DFT results

rev-vdW-DF2//r²SCAN+rVV10 gives the removal of one surface atom as SiF2(g) on Si(100) 2×1 with both atoms of every dimer bearing one Cl, and F in place of 6.8 Cl per nm² (in-plane supercell area: 1.18 nm2) (remark: not checked against measurements; an upper bound) a ΔE_removal at the most favorable site found, with any ligands drawn from the surface of 4.12 eV.